First-principles data

| Formula | Space group | System | Method | Remark | Result |
|---|---|---|---|---|---|
| cubic BN(110)/cubic C(110) | - | - | r2SCAN+rVV10 | - | shortest nearest-neighbour distance across the interface 1.52 angstrom |
| Nb(100) contact to single-layer MoS$_2$ | - | - | r2SCAN+rVV10 | the sheet didn't stay whole | unrelaxed work of separation W$_{sep}$ 3.13 J m-2; equilibrium interlayer distance d$_{eq}$ 2.05 angstrom; work function Φ of the contact 3.65 eV; ΔE$_{vac}$ on adding the sheet 1.29 eV |
| cubic Na$_2$O(110)/cubic CdTe(110) | - | - | r2SCAN+rVV10 | - | ideal work of separation 0.640 J m-2; shortest nearest-neighbour distance across the interface 2.18 angstrom; interface dipole (ID) -1.83 eV |
| tetragonal AgInS$_2$(110)/cubic IrP$_3$(110) | - | - | r2SCAN+rVV10 | - | ideal work of separation 1.46 J m-2; shortest nearest-neighbour distance across the interface 2.34 angstrom; interface dipole (ID) 0.932 eV |
| P6/mmm ThIr5(0001) on P63/mmc WSe2(0001) | - | - | r2SCAN+rVV10 | this method failed a lab check: work of separation | ideal work of separation 1.23 J m-2 |
| SiO$_2$(001) (I$\bar{4}$2d) with an orthorhombic Sr$_2$Si(100) overlayer | - | - | r2SCAN+rVV10 with HSE06 band edges | - | hole barrier from Sr$_2$Si into SiO$_2$ 6.71 eV; electron barrier from SiO$_2$ into Sr$_2$Si -0.324 eV |
| Ga$_{0.625}$In$_{0.375}$N/Ga$_{0.4375}$Al$_{0.5625}$N heterojunction, coherently strained to (0001)-oriented ZnO | - | - | HSE06 with spin–orbit coupling | this method failed a lab check: barrier for holes | hole barrier from Ga0.625In0.375N into Ga0.4375Al0.5625N 0.567 eV |
| hexagonal BeO(10$\bar{1}$0)/orthorhombic Ca$_2$Sn(001) | - | - | r2SCAN+rVV10 | - | ideal work of separation 1.07 J m-2; shortest nearest-neighbour distance across the interface 2.29 angstrom; interface dipole (ID) 0.0210 eV |
| W(100) (Im$\bar{3}$m)/cubic TiTc(100), fit 4 | - | - | r2SCAN+rVV10 | - | ideal work of separation 9.55 J m-2; shortest nearest-neighbour distance across the interface 2.64 angstrom; CPD 0.134 eV |
| LaErIr2 | P4/mmm | (113) surface | GGA-PBEsol | - | work function φ 3.0 eV |
| cubic Sc$_3$MgO | No. 221 | partner: Mg(0001) | GGA-PBEsol | - | PBEsol work of adhesion W$_{ad}$ of the interface with Mg(0001) 1.97 J m-2; wetting ratio with the magnesium (0001) surface calculated using the PBEsol functional 1.57 |
| orthorhombic YSi(001)/hexagonal Nb$_5$N$_6$(10$\bar{1}$0) | - | - | r2SCAN+rVV10 | - | ideal work of separation 2.85 J m-2; shortest nearest-neighbour distance across the interface 2.29 angstrom; CPD -0.514 eV |
| cubic BeSe(111)A with a trigonal SnS$_2$(0001) overlayer | - | - | r2SCAN+rVV10 with HSE06 band edges | - | hole barrier from SnS$_2$ into BeSe -1.74 eV; electron barrier from BeSe into SnS$_2$ -2.79 eV |
| trigonal Al$_5$WO$_9$ | No. 147 | - | r²SCAN | the crystal is unstable | energy released upon reaction with solid Ni 0.85 eV per Ni atom |
| cubic KF(100)/cubic GaN(110) | - | - | r2SCAN+rVV10 | - | ideal work of separation 0.533 J m-2; shortest nearest-neighbour distance across the interface 1.91 angstrom; interface dipole (ID) -2.68 eV |
| bilayer Nb2CS2 | - | - | r2SCAN+rVV10 | this method failed a lab check: work of separation | W$_{sep}$ 0.381 J m-2 |
| tetragonal BiOCl(001)/trigonal Sm$_2$O$_2$S(0001), fit 2 | - | - | r2SCAN+rVV10 | - | ideal work of separation 0.303 J m-2; shortest nearest-neighbour distance across the interface 2.95 angstrom; interface dipole (ID) -0.102 eV |
| rhombohedral LaAlO$_3$(10$\bar{1}$4) with an orthorhombic SrTa$_2$O$_6$(100) overlayer | - | - | r2SCAN+rVV10 with HSE06 band edges | - | hole barrier from SrTa$_2$O$_6$ into LaAlO$_3$ -0.617 eV; electron barrier from LaAlO$_3$ into SrTa$_2$O$_6$ -1.06 eV |
| orthorhombic DyScRu$_2$Os$_2$Si$_2$C$_2$ | No. 38 | - | r²SCAN | - | calculated density 9.87 g/cm³; decomposition energy ΔE$_d$ (compound minus competing phases) 50 meV per atom; DOS(E$_F$) 0.44 per eV per atom |
| Ge$_{0.875}$Si$_{0.125}$/Ge$_{0.75}$Si$_{0.25}$ heterojunction, coherently strained to (001)-oriented Si$_{0.625}$Ge$_{0.375}$ | - | - | HSE06 with spin–orbit coupling | - | electron barrier from Ge0.875Si0.125 into Ge0.75Si0.25 -0.0540 eV; hole barrier from Ge0.875Si0.125 into Ge0.75Si0.25 0.127 eV; calculated E$_g$(Ge0.875Si0.125) 0.717 eV; calculated E$_g$(Ge0.75Si0.25) 0.790 eV |
| amorphous Al$_2$O$_3$/Cd interface | - | - | r2SCAN with HSE06 band edges | a learned potential made the glass; doubtful | E$_F$ − E$_v$ at the interface 4.58 eV |
| Fm-3m Pt(100) on Pnma TiSi(210), fit 4 | - | - | r2SCAN+rVV10 | - | ideal work of separation 4.79 J m-2; shortest nearest-neighbour distance across the interface 2.24 angstrom; CPD 1.35 eV |
| Ag(001) coating on La-ended La$_2$SiO$_5$(010) | - | - | r2SCAN+rVV10 | - | interlayer distance at the interface 2.43 angstrom |
| Yb$_3$Ge$_5$ in contact with InAs(001) | - | - | r2SCAN with HSE06 band edges | this method failed a lab check: a barrier's change between two contacts on one III–V crystal; this method failed a lab check: a barrier's change between two nitrides or other such compounds on Si or Ge | E$_c$ − E$_F$ at the interface -0.331 eV; E$_F$ − E$_v$ at the interface 0.580 eV |